According to r2SCAN, Pa2GeAs2 in P4/nmm has a mass per unit volume of 9.97 g/cc, an E_hull (compound itself excluded from the hull) of 33 meV atom⁻¹, an atomization energy per atom of 5.44 eV/atom and a D(EF) of 0.75 per eV per atom.
According to PBE, cesium germanium iodide in R3m has a mass per unit volume of 4.25 g/cc, an E_hull (compound itself excluded from the hull) of -15 meV atom⁻¹ and an atomization energy per atom of 2.53 eV/atom.
At the PBE level, Sn(TeO3)2 in P-3 shows a mass per unit volume of 4.28 g/cc and an atomization energy per atom of 4.08 eV/atom.
At the r2SCAN level, Ta4CoAs in I422 shows a mass per unit volume of 14.88 g/cc, an E_hull (compound itself excluded from the hull) of -47 meV atom⁻¹, an atomization energy per atom of 6.95 eV/atom and a D(EF) of 0.32 per eV per atom.
At the PBE level, L-Mg2NF shows a mass per unit volume of 2.99 g/cc, an E_hull (compound itself excluded from the hull) of 6 meV atom⁻¹ and an atomization energy per atom of 4.14 eV/atom. Measurements on it find a density of 3.07 g/cm³ (tetragonal, X-ray density, powder X-ray diffraction).
At the r2SCAN+rVV10 level, ThMnCN in Pnma shows a mass per unit volume of 9.83 g/cc, an E_hull (compound itself excluded from the hull) of 112 meV atom⁻¹ and an atomization energy per atom of 6.41 eV/atom.
According to r2SCAN+U, Ca2V3O7 in P1 has a mass per unit volume of 3.81 g/cc and an E_hull (compound itself excluded from the hull) of 157 meV atom⁻¹.
At the PBE level, layered perovskite LiLaTiO4 shows a mass per unit volume of 4.88 g/cc, an E_hull (compound itself excluded from the hull) of 26 meV atom⁻¹ and an atomization energy per atom of 6.42 eV/atom.
According to r2SCAN, TiAuIn in P63/mmc has a mass per unit volume of 10.58 g/cc, an E_hull (compound itself excluded from the hull) of 42 meV atom⁻¹, an atomization energy per atom of 3.84 eV/atom and a D(EF) of 0.42 per eV per atom.
At the r2SCAN level, Co6Ga2Se6S3 in F222 shows a mass per unit volume of 4.95 g/cc and an atomization energy per atom of 3.90 eV/atom.
According to r2SCAN, Mg7Ag in Im-3m has a mass per unit volume of 2.74 g/cc, an E_hull (compound itself excluded from the hull) of 60 meV atom⁻¹, an atomization energy per atom of 1.86 eV/atom and a D(EF) of 0.35 per eV per atom.
At the r2SCAN+U level, nickel carbonate in R-3c shows a mass per unit volume of 4.38 g/cc and an E_hull (compound itself excluded from the hull) of -135 meV atom⁻¹. Experimentally, NiCO3 (R-3c) has a density of 4.39 g/cm³ (calcite type).